Simulation summary

With r²SCAN+rVV10, we obtain for the reaction HfCl4 → HfCl3* + Cl* at a full inhibitor layer of butylphosphonic acid (bound by BuPO3H2 → PC4H10O3* + ½ H2; 5.4 per nm²) on bare W(110) slab (supercell area of 1.48 nm²) (remark: not checked against measurements; includes a rearrangement of the surface; the inhibitors move aside, over an unknown barrier) a reaction energy (from the separated reactants to the adsorbed products) of -0.35 eV.